Computed values

formula & symmetry & functional & remark & net magnetization [μB per atom] \\
\hline
ordered CsBr$_{0.5}$Cl$_{2.5}$ & P2$_1$/c, No. 14 & HSE & - & 0.0 \\
La$_3$ScSb$_2$ & P$\bar{4}$m2, No. 115 & r²SCAN & the magnetic order is undecided & 0.1 \\
Zr$_3$Tc$_2$OsSn$_3$ & P$\bar{6}$2m, No. 189 & r²SCAN & - & 0.0 \\
CdAl$_2$Te$_4$ & I$\bar{4}$2m, No. 121 & r²SCAN+rVV10 & - & 0.0 \\
Bi$_3$TeI & R3m, No. 160 & vdW-DF-cx & - & 0.0 \\
La2CF & R-3m & GGA-PBEsol & - & 0.0 \\
Li$_2$SrSnS$_4$ & I$\bar{4}$2m, No. 121 & GGA-PBEsol & - & 0.0 \\
La2W3O12 & Pbcn & r²SCAN & - & 0.0 \\